GaTaN2 [R3m] was studied in HSE, where its calculated minimum vertical gap between the valence and conduction bands equals 1.67 eV and its bandgap calculated with spin–orbit coupling (SOC) equals 0.58 eV.
The (100) surface of Zr7WN8 [Fm-3m] was studied in the study of adsorption in HSE06 (starting from r2SCAN's structures), where its E_ads(H) from HSE06 equals -0.99 eV.